Mn2PBr (space group Cm), +2% uniaxial strain along [100]
functional: PET-OMat-S (machine-learned potential)
remark: doubtful: it relaxed to a cell whose proportions differ from the given one's by over 8%
energy relative to the unstrained cell: 0.908 meV/atom
uniaxial stress, positive in tension: 0.672 GPa

beta-SnS (space group No. 63), -1.5% equibiaxial strain in (100), other strain components zero
functional: DFT-PBE
energy relative to the unstrained cell: 2.985 meV/atom
mean in-plane stress, positive in tension: -1.083 GPa

hexagonal potassium gold arsenide (K5AuAs2) (space group No. 194), +1.6% (10-10) biaxial strain
functional: CHGNet 0.3.0 (machine-learned potential)
energy relative to the unstrained cell: 1.155 meV/atom
mean in-plane stress, positive in tension: 0.315 GPa

MnCoAl2 (space group P4/mmm), +1.2% biaxial strain in the (110) plane
functional: MACE-MPA-0 (machine-learned potential)
energy relative to the unstrained cell: 2.117 meV/atom
mean in-plane stress, positive in tension: 2.287 GPa

orthorhombic ruthenium niobium oxide (RuNbO4) (space group No. 65), applied [100]–[010] shear of +1.5%
functional: MACE-MPA-0 (machine-learned potential)
energy relative to the unstrained cell: 0.226 meV/atom
shear stress: 0.420 GPa

AgCu5Cl6 (space group P3m1), +1.5% uniaxial strain along [11-20], other dimensions held
functional: DFT (LDA)
energy relative to the unstrained cell: 0.730 meV/atom
uniaxial stress, positive in tension: 1.117 GPa

cubic Si5Ge3 (space group No. 215), -2.4% (111) biaxial strain
functional: Tersoff (force field)
energy relative to the unstrained cell: 15.95 meV/atom
mean in-plane stress, positive in tension: -5.225 GPa

CuZr (space group Pm-3m), -1% biaxial strain in the (111) plane
functional: PET-OMat-S (machine-learned potential)
energy relative to the unstrained cell: 1.997 meV/atom
mean in-plane stress, positive in tension: -1.811 GPa

orthorhombic tungsten molybdenum nitride (W3Mo2N5) (space group No. 38), +1.6% equibiaxial strain in (100), other strain components zero
functional: DFT-PBEsol
remark: doubtful
energy relative to the unstrained cell: 12.44 meV/atom

tetragonal YSiGeNbS8 (space group No. 119), -1% (001) biaxial strain
functional: DFT (LDA)
energy relative to the unstrained cell: 2.174 meV/atom
mean in-plane stress, positive in tension: -1.594 GPa

rhombohedral bismuth iron aluminum oxide (Bi2FeAlO6) (space group No. 146), applied [0001]–[11-20] shear of +2.25%
functional: PET-OMat-S (machine-learned potential)
energy relative to the unstrained cell: 0.957 meV/atom
shear stress: 1.112 GPa

orthorhombic Cu4PdNiSn2 intermetallic (space group No. 25), -3% (001) biaxial strain
functional: MACE-MPA-0 (machine-learned potential)
energy relative to the unstrained cell: 15.29 meV/atom
mean in-plane stress, positive in tension: -5.678 GPa